Simulation summary

| Compound | Symmetry | System | Theory | Remark | Result |
|---|---|---|---|---|---|
| germanium | Fd-3m | 60° perfect dislocation, Burgers vector 1/2⟨110⟩, line along ⟨110⟩, glide plane (111), core structure: glide set, with a 5/7 ring and a single period, dipole array with cores 20 Å apart | HSE06 on r²SCAN geometries | not checked against measurements; the cell has little or no gap, so it may not be converged | line energy (core and elastic parts) 1.051 eV/Å |
| V_Si near the SiO2/Si(001) interface, model 3 | - | in Si, 2.0 Å from interface 2, site coordinated by 4 Si, EF at the Si VBM, chemical potential referenced to Si | HISS | one site in one model; a nearby site is lower; a lower state of another sort isn't counted; not checked against measurements | formation energy (charge +2) 4.20 eV |